Within RPBE//r2SCAN+rVV10, the reaction F* + H* → HF(g) (recombinative desorption) at an adatom and the nearest rest atom (Si-F and Si-H) on otherwise bare Si(111) (2×2) adatom surface (in-plane supercell area 1.54 nm²) (remark: r2SCAN+rVV10 missed its lab check on barriers) is found to have an activation barrier of 2.64 eV, a reverse barrier (from the adsorbed products) of 0.37 eV and an overall barrier (largest rise from any state to a later one, desorption included) of 2.64 eV.
Within RPBE//r2SCAN+rVV10, the etch step (*O)3SiF + CHF3(g) → (*O)2SiF2 + *OCHF2 (CHF3 breaking the Si-O back bond) on a-SiO2 with F at an areal density of 4.1 × 10¹⁴ cm⁻² (Si site with initial bond lengths Si-F 1.56 Å and Si-O 1.61, 1.62, 1.64 Å, breaking the 1.64 Å bond, 1.45 nm² cell) (remark: r2SCAN+rVV10 missed its lab check on barriers; a lower path may exist; one patch of a glass that a learned potential made; one site of one small amorphous model; the surface is metastable, as it has a lower form) is found to have an activation barrier (from the adsorbed state) of 3.10 eV, a transition-state energy (relative to the separated reactants) of 3.24 eV, a reverse barrier of 4.15 eV and an overall barrier (largest rise from any state to a later one) of 3.24 eV.